Relaxed structures from a DFT study of Na on Cd's site at the perfect screw dislocation in CdTe (F-43m)

They can include metastable forms and reference structures, such as a clean host or a free molecule. Learned potentials proposed many of the starting structures, and made any amorphous part.

The defect in the dipole's cell (Cd287NaTe288, charge -1), relaxed in r2SCAN:
576
Lattice="24.4714 -22.6404 2.3182 23.7863 22.6404 -2.3204 0 0 18.5481" pbc="T T T"
Cd 33.033 11.839 -0.914
Cd 30.345 8.062 -0.801
Cd 16.924 11.739 -0.831
Te 16.94 14.573 -0.773
Te 27.672 7.109 -0.662
Te 22.303 10.819 -0.658
Te 30.352 10.901 -0.733
Cd 22.296 7.981 -0.649
Cd 24.97 11.788 -0.628
Te 24.967 14.624 -0.482
Cd 19.6 15.519 -0.536
Cd 27.634 15.59 -0.532
Te 19.543 18.345 -0.23
Te 27.577 18.421 -0.248
Cd 22.198 19.322 -0.168
Te 2.278 -0.471 0.221
Cd 30.577 -3.172 0.332
Cd 45.141 0.417 0.321
Cd 4.934 0.511 0.276
Cd 14.464 -3.311 0.486
Te 42.483 -0.563 0.451
Te 10.301 -0.444 0.504
Te 4.898 3.334 0.544
Te 36.068 -4.136 0.59
Cd 7.562 4.297 0.749
Cd 39.763 4.195 0.777
Te 7.565 7.124 0.805
Cd 35.979 -6.994 0.903
Cd 37.072 0.43 0.901
Te 37.082 3.268 1.018
Te 39.735 7.035 0.969
Cd 10.248 8.045 1.085
Cd 12.888 11.841 1.15
Cd 34.377 8.028 1.232
Te 12.946 3.241 1.297
Cd 11.918 -6.969 1.398
Cd 12.923 0.408 1.402
Te 15.602 7.026 1.354
Te 34.368 10.871 1.381
Cd 15.626 4.188 1.541
Te 31.692 7.129 1.506
Te 18.279 10.8 1.498
Te 9.247 -7.959 1.6
Cd 31.691 4.291 1.556
Cd 18.278 7.964 1.556
Cd 28.997 11.826 1.6
Te 11.936 -4.133 1.72
Te 20.99 3.254 1.741
Te 23.651 7.06 1.675
Cd 26.319 8.029 1.66
Te 26.325 10.867 1.684
Cd 20.949 11.748 1.657
Cd 38.573 -3.318 1.835
Te 34.45 -0.381 1.78
Te 29.022 3.35 1.764
Cd 23.659 4.222 1.802
Te 20.952 14.583 1.778
Te 28.993 14.663 1.769
Cd 23.613 15.553 1.847
Te 18.358 -0.563 1.865
Cd 6.454 -3.238 1.97
Cd 21.022 0.419 1.992
Cd 29.062 0.518 2.033
Te 26.408 -0.477 2.085
Te 23.553 18.381 2.131
Cd 26.214 19.357 2.096
Te 23.901 -4.262 2.495
Cd 18.535 -3.35 2.526
Cd 26.58 -3.3 2.523
Te 31.931 -4.083 2.63
Te 46.517 -0.509 2.611
Te 6.283 -0.449 2.577
Cd 0.92 0.469 2.561
Cd 34.546 -3.136 2.722
Cd 23.995 -18.426 2.827
Te 29.237 -8.007 2.819
Cd 23.951 -7.094 2.78
Te 15.878 -4.301 2.81
Cd 41.081 0.358 2.819
Cd 8.929 0.533 2.828
Te 21.327 -19.391 2.895
Te 26.64 -11.808 2.946
Te 21.277 -8.058 2.852
Te 23.981 -15.594 2.958
Cd 26.653 -14.633 2.97
Cd 21.298 -10.891 2.976
Cd 29.3 -10.792 3.019
Cd 18.628 -14.676 3.083
Te 18.622 -11.84 3.143
Cd 15.921 -7.123 3.102
Te 38.439 -0.655 3.098
Te 41.087 3.209 3.069
Te 8.918 3.353 3.078
Te 34.699 -11.769 3.261
Te 37.38 -7.967 3.284
Na 31.997 -6.997 3.251
Cd 38.394 8.001 3.313
Cd 35.723 4.216 3.374
Te 11.588 7.052 3.43
Cd 13.256 -10.819 3.498
Te 35.718 7.062 3.526
Te 14.25 10.843 3.491
Cd 11.594 4.216 3.579
Cd 14.259 8.006 3.647
Te 13.251 -7.978 3.674
Cd 33.033 11.839 3.723
Cd 40.038 -7.124 3.848
Te 14.313 -0.662 3.85
Cd 30.345 8.061 3.837
Cd 16.925 11.747 3.804
Cd 7.884 -7.03 3.945
Te 16.958 3.208 3.886
Te 33.046 3.365 3.865
Te 19.625 7.018 3.887
Te 30.351 10.901 3.905
Te 16.938 14.58 3.859
Cd 19.628 4.179 4.039
Te 27.671 7.111 3.977
Cd 22.295 7.982 3.986
Te 22.302 10.821 3.977
Cd 24.969 11.788 4.008
Te 40.007 -4.299 4.141
Cd 16.958 0.361 4.136
Cd 33.048 0.534 4.103
Te 25.011 3.297 4.131
Cd 27.674 4.274 4.081
Cd 19.599 15.52 4.097
Cd 27.633 15.59 4.105
Cd 10.466 -3.182 4.169
Te 24.966 14.624 4.155
Te 7.82 -4.191 4.25
Te 22.39 -0.511 4.339
Cd 42.654 -3.348 4.421
Te 30.392 -0.402 4.382
Cd 25.057 0.462 4.381
Te 19.543 18.346 4.406
Te 27.576 18.42 4.39
Cd 22.198 19.324 4.468
Cd 22.55 -3.324 4.793
Te 19.886 -4.298 4.859
Te 27.928 -4.229 4.868
Cd 30.596 -3.215 4.918
Te 2.277 -0.472 4.859
Cd 4.934 0.507 4.913
Cd 45.143 0.423 4.959
Te 25.355 -19.343 5.136
Te 25.266 -8.021 5.125
Cd 27.953 -7.085 5.106
Cd 14.464 -3.311 5.122
Te 42.485 -0.561 5.091
Te 10.3 -0.444 5.142
Cd 19.969 -18.464 5.233
Cd 28.022 -18.37 5.186
Cd 19.938 -7.123 5.168
Te 36.075 -4.157 5.218
Te 4.896 3.331 5.183
Te 28.02 -15.54 5.291
Cd 22.638 -14.66 5.284
Te 22.638 -11.824 5.295
Te 30.71 -11.732 5.347
Cd 25.313 -10.853 5.255
Te 19.966 -15.624 5.389
Cd 30.69 -14.556 5.426
Te 17.269 -8.068 5.413
Cd 39.749 4.18 5.415
Cd 7.56 4.291 5.385
Te 7.564 7.119 5.44
Cd 17.277 -10.903 5.473
Cd 37.041 0.395 5.544
Cd 33.425 -10.851 5.626
Te 33.527 -8.064 5.553
Cd 36.111 -7 5.631
Te 39.73 7.023 5.606
Te 37.07 3.238 5.656
Te 14.594 -11.798 5.789
Cd 10.262 7.976 5.753
Cd 12.927 11.801 5.803
Te 12.944 3.241 5.934
Cd 34.377 8.027 5.869
Cd 11.918 -6.969 6.035
Cd 12.923 0.408 6.038
Te 15.602 7.025 5.988
Te 34.368 10.87 6.019
Te 31.692 7.128 6.145
Te 18.281 10.801 6.131
Te 9.246 -7.959 6.237
Cd 15.624 4.186 6.176
Cd 31.69 4.29 6.196
Cd 18.278 7.964 6.19
Cd 28.996 11.826 6.237
Te 23.649 7.06 6.31
Cd 26.317 8.03 6.297
Te 26.323 10.868 6.321
Cd 20.951 11.751 6.293
Te 11.936 -4.134 6.357
Te 34.42 -0.463 6.417
Te 20.988 3.255 6.376
Te 29.018 3.357 6.409
Cd 23.657 4.222 6.438
Te 20.949 14.586 6.414
Te 28.992 14.663 6.405
Cd 38.559 -3.333 6.469
Te 18.356 -0.563 6.5
Cd 23.612 15.555 6.483
Cd 6.453 -3.239 6.607
Cd 21.019 0.42 6.626
Te 26.401 -0.472 6.727
Cd 29.05 0.529 6.683
Cd 26.214 19.36 6.733
Te 23.553 18.383 6.768
Te 23.896 -4.258 7.134
Cd 18.534 -3.349 7.162
Cd 26.57 -3.293 7.151
Te 6.282 -0.45 7.215
Te 46.519 -0.507 7.248
Cd 0.921 0.472 7.198
Te 31.932 -4.221 7.306
Cd 23.937 -7.087 7.43
Te 15.878 -4.302 7.446
Cd 34.572 -3.226 7.381
Te 21.334 -19.384 7.533
Cd 24.001 -18.412 7.464
Te 21.271 -8.059 7.496
Te 29.345 -7.966 7.473
Cd 41.075 0.357 7.455
Cd 8.928 0.531 7.465
Te 23.998 -15.577 7.595
Cd 26.67 -14.603 7.603
Te 26.678 -11.769 7.578
Cd 21.296 -10.894 7.615
Cd 29.36 -10.797 7.645
Cd 18.622 -14.682 7.721
Cd 15.921 -7.123 7.739
Cd 32.058 -7.075 7.689
Te 38.434 -0.663 7.738
Te 41.086 3.209 7.706
Te 8.919 3.352 7.716
Te 18.621 -11.845 7.781
Cd 38.392 7.996 7.949
Te 34.746 -11.838 7.961
Te 37.449 -8.004 7.987
Cd 35.719 4.208 8.008
Cd 13.255 -10.82 8.136
Te 11.604 7.027 8.097
Cd 11.599 4.191 8.23
Te 35.716 7.054 8.162
Te 14.268 10.824 8.152
Te 13.251 -7.979 8.311
Cd 14.274 7.988 8.294
Cd 16.941 11.732 8.449
Cd 33.031 11.838 8.36
Cd 40.093 -7.125 8.518
Te 14.311 -0.662 8.486
Te 16.957 3.208 8.522
Te 33.046 3.344 8.498
Te 19.624 7.019 8.522
Cd 30.343 8.061 8.475
Te 30.35 10.9 8.542
Te 16.958 14.566 8.523
Cd 7.883 -7.031 8.581
Te 27.668 7.114 8.616
Cd 22.294 7.983 8.622
Te 22.302 10.821 8.613
Cd 24.969 11.79 8.645
Cd 33.06 0.513 8.734
Cd 19.626 4.179 8.675
Cd 27.669 4.279 8.724
Cd 19.615 15.521 8.745
Cd 27.633 15.592 8.741
Te 40.009 -4.299 8.777
Cd 10.464 -3.183 8.806
Cd 16.956 0.36 8.771
Te 25.006 3.299 8.769
Te 24.966 14.626 8.79
Te 7.819 -4.192 8.887
Te 22.383 -0.508 8.976
Te 30.41 -0.453 8.999
Cd 25.047 0.465 9.022
Te 19.543 18.347 9.044
Te 27.577 18.422 9.026
Cd 42.657 -3.344 9.058
Cd 22.198 19.325 9.106
Cd 22.544 -3.319 9.431
Te 19.882 -4.297 9.496
Te 27.916 -4.222 9.506
Te 2.279 -0.469 9.495
Cd 4.935 0.513 9.55
Cd 30.589 -3.256 9.586
Cd 45.143 0.425 9.595
Te 25.308 -8.016 9.746
Te 42.485 -0.558 9.725
Te 25.356 -19.339 9.772
Cd 28.022 -18.364 9.822
Cd 19.932 -7.122 9.81
Cd 27.99 -7.058 9.772
Cd 14.462 -3.312 9.757
Te 10.301 -0.445 9.78
Te 4.899 3.338 9.819
Cd 19.968 -18.462 9.869
Te 28.02 -15.532 9.926
Cd 22.643 -14.656 9.919
Te 22.649 -11.819 9.93
Cd 25.325 -10.851 9.89
Te 36.065 -4.149 9.865
Te 19.97 -15.622 10.025
Te 30.698 -11.735 9.995
Cd 7.564 4.296 10.022
Cd 30.695 -14.568 10.062
Cd 17.275 -10.905 10.11
Te 17.266 -8.07 10.051
Te 33.388 -7.972 10.066
Cd 39.75 4.181 10.052
Te 7.565 7.127 10.08
Cd 33.385 -10.809 10.212
Cd 36.054 -6.985 10.217
Cd 37.047 0.399 10.178
Te 39.732 7.025 10.243
Te 37.07 3.242 10.294
Te 14.593 -11.802 10.426
Cd 10.252 8.024 10.374
Cd 12.917 11.813 10.434
Cd 34.374 8.023 10.504
Te 12.95 3.229 10.582
Te 15.611 7.016 10.637
Cd 11.915 -6.969 10.671
Cd 12.925 0.397 10.682
Te 34.365 10.866 10.654
Cd 15.63 4.178 10.819
Cd 31.689 4.28 10.826
Te 31.69 7.119 10.778
Cd 18.285 7.957 10.833
Te 18.29 10.793 10.778
Te 9.244 -7.96 10.873
Te 23.647 7.062 10.947
Cd 26.314 8.035 10.935
Cd 20.957 11.748 10.933
Cd 28.995 11.828 10.874
Te 11.935 -4.134 10.994
Te 20.984 3.257 11.013
Te 29.022 3.332 11.035
Te 26.322 10.872 10.958
Te 28.992 14.665 11.042
Cd 38.579 -3.324 11.101
Te 18.352 -0.562 11.137
Te 34.425 -0.453 11.065
Cd 23.653 4.225 11.076
Te 20.959 14.583 11.058
Cd 23.619 15.556 11.123
Cd 6.454 -3.237 11.243
Cd 21.013 0.423 11.265
Cd 29.064 0.499 11.299
Te 26.403 -0.473 11.359
Te 23.554 18.383 11.405
Cd 26.215 19.359 11.37
Te 23.892 -4.26 11.768
Cd 18.529 -3.348 11.798
Cd 26.561 -3.29 11.801
Cd 0.921 0.473 11.834
Te 46.519 -0.506 11.883
Te 6.283 -0.448 11.85
Te 31.939 -4.192 11.964
Cd 34.588 -3.201 12.047
Cd 24.001 -18.411 12.102
Te 21.287 -8.056 12.125
Te 29.328 -7.973 12.13
Cd 23.959 -7.09 12.052
Te 15.874 -4.302 12.082
Cd 41.077 0.357 12.091
Cd 8.929 0.534 12.101
Te 21.333 -19.383 12.169
Te 23.997 -15.577 12.232
Cd 26.67 -14.605 12.244
Te 26.673 -11.771 12.22
Cd 21.301 -10.891 12.25
Cd 29.352 -10.808 12.305
Cd 32.008 -7.031 12.327
Te 41.086 3.208 12.342
Cd 18.625 -14.68 12.357
Te 18.626 -11.843 12.417
Cd 15.913 -7.124 12.374
Te 38.435 -0.663 12.374
Te 8.919 3.355 12.352
Te 34.718 -11.781 12.558
Te 37.394 -7.989 12.583
Cd 35.719 4.211 12.645
Cd 38.392 7.997 12.585
Te 11.594 7.048 12.714
Cd 13.252 -10.822 12.772
Te 35.715 7.057 12.798
Te 14.258 10.834 12.78
Te 13.245 -7.981 12.947
Cd 11.595 4.211 12.859
Cd 14.267 7.998 12.928
Cd 33.031 11.838 12.995
Cd 40.054 -7.124 13.14
Te 14.314 -0.664 13.13
Te 33.044 3.351 13.135
Cd 30.343 8.06 13.107
Cd 16.935 11.737 13.083
Te 16.943 14.571 13.142
Cd 7.883 -7.029 13.218
Te 16.96 3.205 13.166
Te 19.628 7.015 13.166
Te 27.669 7.11 13.246
Te 30.35 10.9 13.177
Cd 19.63 4.176 13.318
Cd 27.672 4.273 13.345
Cd 22.297 7.981 13.263
Te 22.304 10.82 13.255
Cd 24.971 11.79 13.285
Te 40.002 -4.301 13.417
Cd 10.465 -3.181 13.443
Cd 16.959 0.358 13.414
Cd 33.054 0.522 13.379
Te 25.007 3.299 13.403
Te 24.969 14.625 13.431
Cd 19.604 15.519 13.376
Cd 27.636 15.592 13.38
Te 7.819 -4.19 13.524
Te 22.383 -0.508 13.61
Te 30.405 -0.449 13.635
Cd 42.654 -3.35 13.696
Cd 25.048 0.465 13.656
Te 19.543 18.344 13.681
Te 27.577 18.422 13.664
Cd 22.198 19.322 13.742
Te 19.878 -4.297 14.13
Te 27.915 -4.219 14.144
Cd 22.54 -3.319 14.066
Te 2.279 -0.47 14.131
Cd 45.144 0.423 14.231
Cd 4.935 0.511 14.186
Cd 30.586 -3.245 14.254
Te 25.356 -19.339 14.409
Te 25.302 -8.015 14.382
Cd 19.928 -7.123 14.431
Cd 27.981 -7.053 14.441
Cd 14.464 -3.313 14.397
Te 42.485 -0.562 14.361
Te 10.301 -0.443 14.416
Cd 19.969 -18.462 14.506
Cd 28.022 -18.363 14.459
Cd 25.323 -10.85 14.536
Te 36.06 -4.141 14.51
Te 4.898 3.335 14.454
Te 28.019 -15.532 14.566
Cd 22.643 -14.656 14.557
Te 22.648 -11.819 14.567
Te 30.695 -11.733 14.645
Te 19.97 -15.622 14.662
Cd 30.693 -14.565 14.706
Cd 17.274 -10.905 14.744
Te 17.262 -8.07 14.682
Te 33.373 -7.957 14.656
Cd 39.751 4.182 14.688
Cd 7.563 4.295 14.659
Te 7.564 7.124 14.717
Cd 33.381 -10.795 14.849
Cd 37.041 0.403 14.819
Cd 36.045 -6.981 14.853
Te 37.07 3.245 14.93
Te 39.73 7.025 14.879
Cd 10.25 8.028 15.004
Te 14.592 -11.802 15.061
Cd 34.376 8.029 15.141
Cd 12.904 11.826 15.064
Te 12.945 3.241 15.212
Cd 11.915 -6.969 15.309
Cd 12.923 0.408 15.316
Te 15.605 7.024 15.271
Te 34.367 10.872 15.291
Te 31.691 7.129 15.414
Te 18.283 10.797 15.413
Te 9.244 -7.959 15.51
Cd 15.626 4.185 15.455
Cd 31.69 4.292 15.462
Cd 18.281 7.961 15.469
Cd 28.997 11.826 15.511
Te 11.935 -4.134 15.631
Te 23.651 7.059 15.587
Cd 26.32 8.028 15.57
Te 26.325 10.866 15.596
Cd 20.951 11.749 15.57
Cd 38.576 -3.321 15.747
Te 34.423 -0.451 15.7
Te 20.99 3.253 15.654
Te 29.02 3.353 15.667
Cd 23.659 4.222 15.714
Te 20.952 14.584 15.691
Te 28.994 14.663 15.68
Te 18.358 -0.564 15.778
Cd 23.613 15.554 15.76
Cd 6.454 -3.237 15.881
Cd 21.021 0.419 15.906
Cd 29.05 0.525 15.922
Te 26.399 -0.472 15.992
Te 23.553 18.382 16.042
Cd 26.214 19.358 16.008
Te 23.887 -4.257 16.4
Cd 18.534 -3.35 16.438
Cd 26.56 -3.29 16.445
Te 46.517 -0.509 16.521
Te 6.283 -0.448 16.488
Cd 0.92 0.469 16.471
Te 31.93 -4.192 16.608
Cd 24.001 -18.412 16.739
Cd 23.925 -7.087 16.673
Te 15.877 -4.302 16.721
Cd 34.575 -3.2 16.696
Cd 41.082 0.359 16.726
Cd 8.929 0.534 16.739
Te 21.333 -19.385 16.805
Te 21.262 -8.061 16.754
Te 29.334 -7.963 16.773
Te 23.997 -15.578 16.869
Cd 26.669 -14.603 16.885
Te 26.673 -11.77 16.86
Cd 21.294 -10.895 16.886
Cd 18.622 -14.682 16.993
Cd 29.351 -10.793 16.96
Cd 15.92 -7.123 17.012
Cd 32.04 -7.046 16.98
Te 38.441 -0.655 17.008
Te 41.087 3.21 16.978
Te 8.918 3.355 16.99
Te 18.619 -11.845 17.052
Te 34.713 -11.781 17.184
Te 37.399 -7.978 17.206
Cd 38.395 8.002 17.222
Cd 35.723 4.221 17.281
Te 11.591 7.052 17.347
Cd 13.255 -10.819 17.408
Te 35.718 7.066 17.435
Te 14.247 10.844 17.414
Cd 11.593 4.216 17.494
Te 13.25 -7.978 17.584
Cd 14.261 8.008 17.561
Cd 40.057 -7.121 17.769
Te 14.314 -0.662 17.763
Te 16.96 3.208 17.8
Te 33.047 3.37 17.769
Te 19.626 7.017 17.801
Cd 7.884 -7.03 17.856
Cd 16.959 0.36 18.049
Cd 33.059 0.541 18.011
Te 25.011 3.297 18.043
Cd 19.629 4.178 17.953
Cd 27.675 4.272 17.99
Te 40.005 -4.299 18.054
Cd 10.466 -3.182 18.08
Te 7.82 -4.191 18.161
Cd 42.655 -3.35 18.333
Te 22.39 -0.512 18.251
Te 30.398 -0.394 18.256
Cd 25.057 0.463 18.298
Cd 22.55 -3.325 18.71
Te 19.885 -4.298 18.77
Te 27.921 -4.224 18.768
Te 25.355 -19.343 19.045
Te 25.253 -8.022 18.998
Cd 19.97 -18.464 19.142
Cd 28.022 -18.368 19.095
Cd 19.937 -7.123 19.078
Cd 27.93 -7.071 19.072
Te 28.02 -15.539 19.202
Cd 22.638 -14.66 19.193
Te 22.637 -11.825 19.202
Cd 25.312 -10.853 19.172
Te 19.966 -15.624 19.298
Cd 30.692 -14.56 19.342
Te 30.701 -11.736 19.284
Te 17.268 -8.068 19.323
Te 33.341 -7.93 19.31
Cd 17.277 -10.902 19.382
Cd 33.378 -10.726 19.455
Te 14.593 -11.797 19.699
